r2SCAN+rVV10 run on amorphous TiO₂ with 4.1 OH/nm², reaction Hf(OtBu)4 → Hf(OtBu)3* + OtBu* (Hf(OtBu)4 = tetrakis(tert-butoxo)hafnium), 1.46 nm² surface unit cell (remark: crowded by its periodic images; one patch of a glass that a learned potential made) finished: qB(reacting Ti, TS) from Bader charge analysis = 2.38 e, qB(reacting Hf, TS) from Bader charge analysis = 2.64 e
ωB97M-V/SMD//B3LYP-D4 with no outer waters run on neutral complex [Ta(CHO₂)(OH)₄(H₂O)] in water, distorted octahedral, singlet, ligand bound by 1 carboxyl O; ligand, in any protonation state: formate finished: WBI of the Ta–O bond to the ligand's carboxyl group = 0.47, smallest Ta–O(hydroxide) Wiberg bond index (WBI) = 0.88, largest Wiberg index between tantalum and any coordinated OH⁻ = 0.95, Wiberg index of the tantalum–water bond = 0.30